r²SCAN gives Bi diffusing by the vacancy mechanism in palladium silicide (P-62m) (substituting for Pd, as a complex with a vacant Pd site) (remark: this method missed its lab check) an activation energy of diffusion at a fixed vacancy concentration of 0.79 eV.

r2SCAN+rVV10 gives a single W adatom on the Cu(111) surface whose outermost layer is one-quarter Si (remark: this method missed its lab check on metal adatoms; functionals disagree on its spin; the added element's arrangement is assumed) an adsorption energy from the free atom (negative if bound) of -3.383 eV.

RPBE//r2SCAN+rVV10 gives the reaction Br* + H* → HBr(g) (recombinative desorption) at two top atoms that face each other across a trough (Ge-Br and Sn-H) on otherwise H-saturated Ge(110) (1.36 nm² simulation cell) (remark: not checked against measurements) a reaction energy (to the separated products) of 1.53 eV, a reaction energy (to the adsorbed products, before desorption) of 1.57 eV and a desorption energy of the gaseous product of -0.05 eV.

ωB97M-V/SMD//B3LYP-D4 gives the aqueous cleavage of the Si-O bond of Si(OH)3-OAs(OH)2 (a cluster model of arsenic-doped oxide) by HF2⁻ with NH4⁺ (with 3 extra water molecules treated explicitly, 1 mol L⁻¹ preassembled etchant, via an associative pathway) (remark: this method missed its lab check) a Gibbs energy of the reactant complex relative to the separated reactants (25 °C) of 22.1 kJ/mol, a Gibbs energy of the first transition state relative to the separated reactants (Si-F forms, 25 °C) of 45.4 kJ/mol, a Gibbs energy of the first intermediate relative to the separated reactants (adduct, 25 °C) of 25.6 kJ/mol, a Gibbs energy of the second transition state relative to the separated reactants (H transfer, 25 °C) of 39.8 kJ/mol, a Gibbs energy of the second intermediate relative to the separated reactants (adduct, 25 °C) of 37.2 kJ/mol and a Gibbs energy of the product complex relative to the separated reactants (25 °C) of 0.7 kJ/mol.

DD-r2SCAN gives the (P(Si)–O(i)) defect complex in beta-silicon nitride (total magnetic moment 1 μB for q = 0 and 0 μB for q = -1) (remark: it has rearranged away from the named sites; such values missed their lab check) a vertical emission energy if radiative (electron capture at charge 0) of 3.66 eV, a vertical photoionization energy (electron release from charge -1) of 5.63 eV, a vertical emission energy if radiative (hole capture at charge -1) of 1.32 eV and a vertical photoionization energy (hole release from charge 0) of 3.29 eV.

rev-vdW-DF2 gives the reaction Ru(CH3)Cp(CO)2* → Ru(CH2)Cp(CO)2* + H* on Ru(0001) precovered with 6.3 CH3 per nm² (periodic surface cell of 1.59 square nanometres) (remark: this method missed its lab check on clean surfaces' barriers; the barrier may be too high, as the path starts above the reactants' lowest state; the layer rearranges into a higher form than its reference, and a lower one may exist; the search may have missed a lower arrangement of the layer; any barrier to entering the layer is left out) an energy of the transition state relative to the gas-phase reactant of -0.58 eV.

one-shot HSE06 on r2SCAN+rVV10 orbitals and geometries predicts that a free-standing (101) film of 6 cation layers cut from tetragonal (P42/nmc) ZrO2 (indexed on a 3.6 × 3.6 × 5.2 Å cell, 1×2 cell, bare, doped with 1 Si for Zr per 91 Å² cell, dopants in the middle layers) (remark: not checked against measurements; the k-mesh can miss a band edge) has an ionisation energy (mean of both faces) of 7.97 eV, an electron affinity (mean of both faces) of 2.33 eV and a calculated band gap (counting any surface states) of 5.64 eV.

r²SCAN gives the point defect Pd(Te) in α-tellurium dioxide (P4_12_12) (remark: the spin is unsure; this charge state isn't settled) a local moment on the Pd atom (charge +3, in its PAW sphere) of 0.55 μB, a local moment on the Pd atom (charge +1, in its PAW sphere) of 0.38 μB, a local moment on the Pd atom (charge -1, in its PAW sphere) of 0.44 μB and a local moment on the Pd atom (charge -3, in its PAW sphere) of 0.72 μB.

r2SCAN on HSE06 geometries gives the (Mg(Al)–Si(Al)) defect complex in w-aluminum nitride (charge +1, spin 1/2, about C1 symmetry, nucleus: N with 3 Al at 1.90 to 1.91 Å and 1 Mg at 2.24 Å, with the most spin) (remark: in a test radical the isotropic part was over 25% off the all-electron value) an isotropic ¹⁴N hyperfine coupling a of 30.1 MHz and an axial ¹⁴N hyperfine coupling b (A∥ = a + 2b) of 26.1 MHz.

RPBE//rev-vdW-DF2 gives CH3N* → CH2N* + H* on the Ni/Si-terminated NiSi(010) surface (lattice parameters b < a < c) (remark: the barrier may be too low, as DFT didn't follow the whole path) an activation barrier from the adsorbed reactant of 1.40 eV.

ωB97M-V/SMD//B3LYP-D4 with no outer waters gives aqueous [Mn(NO3)2(H2O)4] (pentagonal bipyramidal, sextet, ligand bound by 3 O; ligand, in any protonation state: nitrate) a lowest Wiberg bond order from Mn to the ligand's O of 0.10, a highest Wiberg bond order from Mn to the ligand's O of 0.12, a lowest Wiberg bond order from Mn to water of 0.14 and a highest Wiberg bond order from Mn to water of 0.16.

binary-encounter-Bethe (BEB) theory on Hartree-Fock orbitals with an ωB97M-V threshold gives gaseous S(NEt2)2 (name: bis(diethylamido)sulfur) (remark: not checked against measurements) an electron-impact ionization rate coefficient (Maxwellian electrons, kT = 2 eV) of 8e-16 m³/s, an electron-impact ionization rate coefficient (Maxwellian electrons, kT = 3 eV) of 5.8e-15 m³/s, an electron-impact ionization rate coefficient (Maxwellian electrons, kT = 5 eV) of 3.6e-14 m³/s and an electron-impact ionization rate coefficient (Maxwellian electrons, kT = 10 eV) of 1.9e-13 m³/s.

r2SCAN+rVV10 predicts that a gain peak (mostly the O-H stretch of hydrogen-bonded OH bonded to two Hf; the lower in wavenumber of 2 such) in the infrared difference spectrum (after less before, reacting groups only, field normal to the surface, 20 cm-1 line width) of the step O-H* + MoF6 → O-MoF5* + HF on hydroxylated (-111)-oriented monoclinic HfO2 surface with 2.3 × 10¹⁴ terminal and 2.3 × 10¹⁴ bridging OH per cm² (slab model with a cell area of 1.3 nm²) (remark: not checked against measurements; other bonds also changed, which the equation doesn't show; the product may have lower forms) has an infrared intensity gained (per cell, as that of one line of the same height) of 30 km/mol.

r2SCAN+rVV10 gives the reaction O-Sn(OMe)3* + H2O → O-Sn(OH)(OMe)2* + MeOH (co-reactant's ligand exchange; following O-H* + Sn(OMe)4 → O-Sn(OMe)3* + MeOH; the grafted Sn is bonded to two O of the surface) on bixbyite-structure In2O3(111) surface hydroxylated with 3.4 bridge-bonded OH per nm² (1.78 nm² simulation cell) a length of the new Sn-O bond in the product of 2.03 Å.

HSE predicts that the (Hf(La)–H(i)) defect complex in hexagonal lanthana (P-3m1) (-1 charge state, S = 1/2, symmetry close to Cs) (remark: a lower, rearranged state exists; the cell is far too small for this state) has a net spin on all the H atoms of 0.00 electrons, a net spin on all the Hf atoms of 0.00 electrons, a net spin on all the La atoms of 0.53 electrons and a net spin on all the O atoms of 0.46 electrons.

finite-field PBEsol predicts that those unreacted Ge-H bonds that were held in place (8 per cell) around the step Si2H6(g) → Si2H5* + H* (at two bonded surface atoms (bare Ge and bare Ge)) on Ge(110) surface with all other sites capped by H (slab model with a cell area of 1.4 nm²) (remark: not checked against measurements; the product may have lower forms; each bond is taken as a local mode) has a summed infrared intensity of their stretches (after the step, field normal to the surface) of 89 km/mol.

harmonic transition-state theory on r2SCAN+rVV10//rev-vdW-DF2 gives the reaction RhCp(CO)* → Rh(CO)* + (Cp)* on Rh(111) (remark: the same calculation in rev-vdW-DF2 missed its lab check on barriers; an adsorbate's ring lies on the surface, and has nearly left its metal; DFT didn't follow the whole path; the slab's lower magnetic state isn't used) a log10 of the forward rate constant in s⁻¹ (200 °C) of 4.4, a log10 of the forward rate constant in s⁻¹ (300 °C) of 6.0 and a log10 of the forward rate constant in s⁻¹ (400 °C) of 7.1.

DD-RSH-CAM predicts that the point defect Sr(Sc) in ScAl7N8 (Cm) (ordered phase of the alloy) (remark: this method missed its lab check) has a transition level above valence band (0/-1) of 2.26 eV and a transition level below conduction band (0/-1) of 3.74 eV.

binary-encounter-Bethe (BEB) theory on G0W0 levels//ωB97X-D3(BJ) gives gaseous BBr3(SMe2) (name: tribromo(dimethyl sulfide)boron) (remark: not checked against measurements) an electron-impact ionization rate coefficient (Maxwellian electrons, kT = 2 eV) of 9.4e-16 m³/s, an electron-impact ionization rate coefficient (Maxwellian electrons, kT = 3 eV) of 7.2e-15 m³/s, an electron-impact ionization rate coefficient (Maxwellian electrons, kT = 5 eV) of 4.3e-14 m³/s and an electron-impact ionization rate coefficient (Maxwellian electrons, kT = 10 eV) of 2e-13 m³/s.

a mean-field microkinetic model on RPBE//rev-vdW-DF2 (worse than guessing on published processes) predicts that RhSi thermal ALD with sequential Rh(CH2CHCH2)(CO)2 and SiH3N(CH3)2 pulses on Si-terminated RhSi(011) (MnP-type cell with b < a < c) (doses: 10 Pa for 2 s then 100 Pa for 10 s, with 5 s purges) (remark: this model missed its lab check; growth from the precursor alone may be false; the model has no sink for the precursor's carbon, so any that stays limits growth; near this end, the deposit may be partly another silicide or the metal) has a lowest temperature of the ALD window (scanned from 50 to 400 °C) of 125 °C.

LAK on r2SCAN geometries gives an O atom (of a hydroxyl; neighbours Ga at 1.87 Å (which has 4 O), In at 2.24 Å (6 O), Zn at 2.49 Å (4 O); H at 0.973 Å; 0.97 Å from the defect) at interstitial H (charge +1; as a hydroxyl; nearest metals Ga at 2.3 Å, Ga at 2.6 Å, In at 2.7 Å, Zn at 3.0 Å and Ga at 3.2 Å) in amorphous In-Ga-Zn oxide (In:Ga:Zn = 1:4:1) (remark: such values missed their lab check; a learned potential made the glass; the sign means little, as η is near 1) a quadrupole coupling C_Q of ¹⁷O of -5.39 MHz and a field-gradient asymmetry η of 0.85.

ωB97M-V/SMD//B3LYP-D4 predicts that the OH⁻/N(CH3)4⁺-driven aqueous cleavage of the Si-O bond in the SiO_xN_y model cluster Si(NH2)(OH)2-OSiH3 (with 3 extra water molecules treated explicitly, 1 mol L⁻¹ preassembled etchant, via an associative pathway) (remark: this method missed its lab check; in ωB97M-V/SMD it lies below a neighboring minimum, so is no barrier from that side) has a Gibbs energy of the third transition state relative to the separated reactants (H transfer, 25 °C) of -8.4 kJ/mol.

HSE gives the point defect Hf(Ga) in ZB gallium(III) arsenide (charge 0, spin 1/2, about D2 symmetry, nucleus: As with 3 Ga at 2.45 to 2.46 Å and 1 Hf at 2.58 Å, 2.58 Å from the atom with the most spin, mean of 4 alike) (remark: the isotropic part lacks core polarization; in a test radical the isotropic part was over 25% off the all-electron value) an isotropic ⁷⁵As hyperfine coupling a of -45.4 MHz and an axial ⁷⁵As hyperfine coupling b (A∥ = a + 2b) of 2.27 MHz.

r2SCAN+rVV10 predicts that the perovskite polymorph of GdScO3 ((111) film, -2% epitaxial strain, P21/c structure, pseudocubic cell with a ≤ b ≤ c) (remark: this method missed its lab check; r2SCAN+rVV10 missed a lab check of how strain shifts anatase's soft mode) has a soft-mode frequency along a of 130 cm-1, a soft-mode frequency along b of 175 cm-1, a soft-mode frequency along c of 175 cm-1, a soft-mode share of the ionic permittivity along a of 0.60, a soft-mode share of the ionic permittivity along b of 0.25 and a soft-mode share of the ionic permittivity along c of 0.25.